## Ag$_2$GeO$_3$(010) (P2$_1$2$_1$2$_1$) with an Al(110) (Fm$\bar{3}$m) overlayer, lattice match 3
r²SCAN+rVV10 results
remark: this method failed a lab check: work of separation
work of separation per unit area: 2.72 J/m²